Computed values

Compound, Space group, Case, Theory, Remark, Result
"In-Ga-Zn oxide (amorphous, 5:1:6 metal atomic ratio)", -, "Zn atom (bonded to 4 O and 1 H; to 5 O without the defect; 1.87 Å from the defect) at an O vacancy holding one H (charge -1; as H on metal; the missing O was bonded to 1 In, 1 Ga and 2 Zn; nearest metals Zn at 2.0 Å, In at 2.1 Å, Zn at 2.3 Å, Ga at 2.4 Å and Zn at 2.9 Å)", HSE06 on r²SCAN geometries, "such values missed their lab check; a learned potential made the glass; it may ionize in a larger cell; metals trap two of the electrons, and in HSE06 such forms are almost never as stable as charge +1", nuclear quadrupole coupling constant C_Q of ⁶⁷Zn -13.5 MHz
HfO2, Pca21, "Ta on Hf's site, net spin 2 μB at charge -1 and 1 μB at charge -2", DD-r²SCAN, one charge is never the lowest (negative U), configuration-coordinate difference ΔQ between the q = -1 and q = -2 equilibrium geometries 8.91 amu^½ Å; peak atomic displacement for the -1/-2 charge-state pair 0.57 Å